First-principles data

revPBE predicts that a neutral vacancy on the fluorine sublattice (V_F) in aluminum fluoride (Pm-3m) (32 atoms/cell) has a largest on-site spin moment of 0.357 μ_B.

DFT (PBEsol) gives a ZnGePAs(11-20) slab (R3m) (5.9-Å-thick slab) a work function Φ of 5.2 eV.

DFT (PBEsol) gives ZnHgMgTe3 (P3m1) a bulk modulus B of 42 GPa.

rev-vdW-DF2 gives Ta2NbV2C5 (Immm) a density of states within about 0.2 eV of the Fermi energy of 0.461 states/eV per atom.

RPBE predicts that an AlGa2Sb3(010) slab (Imm2) (19.5-Å-thick slab) has an electron affinity (EA) of 3.7 eV.

rVV10 predicts that a free-standing 2D crystal of GeBiSbTe4 (R3m) (layer count 1) (remark: doubtful) has an ionization potential of 4.7 eV.

DFT-LDA predicts that GaCu2BSe4 (I-4) has a minimum optical phonon frequency ω_min at the Γ point (imaginary modes negative) of 68.90 1/cm.

rSCAN gives SnGe2O6 (C2) a me* of 0.49 mₑ.

DFT (r2SCAN) predicts that Cd substituting for In in InAl2P3 (Cm) (1 in 6) (remark: doubtful: it includes the strain energy of another functional's geometry) has a substitutional energy of 1.4 eV.

DFT (PBEsol) gives the (111) surface of L12 PtNi3 (Pm-3m) (10.6 Å film) (remark: doubtful: it includes the strain energy of another functional's geometry) a γ_surf of 2.1 J m-2.

PET-OMat-S (machine-learned potential) predicts that a CuAu3(111) slab (Pm-3m) (11.5-Å-thick slab) has a γ_surf of 0.8 J m-2.

hybrid DFT (HSE06) gives InScYN3 (P3m1) a calculated widest DOS gap near the Fermi level EF of 2.228 eV and a calculated gap between the highest occupied and lowest unoccupied levels of 2.228 eV.

DFT (PBEsol) gives a PdPtSi2(100) slab (Pmn21) (3.6-Å-thick slab) an average nearest-neighbor distance of 2.409 Å, a slab thickness between the outermost nuclei of 2.575 Å and a minimum nearest-neighbour distance of 2.409 Å.

optB88-vdW gives a hafnium dopant on a strontium site (Hf_Sr) in Ag2Sr (Imma) (on 1 of 8 sublattice sites) (remark: doubtful: it includes the strain energy of another functional's geometry) a substitutional energy of 2.7 eV.

vdW-DF-cx predicts that a low-temperature Ir2LaSi2(100) slab (4.1-Å-thick slab) (remark: doubtful: it includes the strain energy of another functional's geometry) has a γ_surf of 2.3 J m-2.

vdW-DF-C09 predicts that the (100) surface of HfZrAs4 (Pmn21) (5.5 Å film) has a density of states within about 0.2 eV of the Fermi energy of 0.428 states/eV per atom.